| Formula | Functional | Hirshfeld charge on the less positive Si at the reaction site in the product [e] | Hirshfeld charge on the more positive Si at the reaction site in the product [e] |
|---|---|---|---|
| the gas-phase insertion Si(CH3)4 + SiF2 → CH3Si(CH3)2SiF2CH3 | ωB97X-D3(BJ) | 0.29 | 0.40 |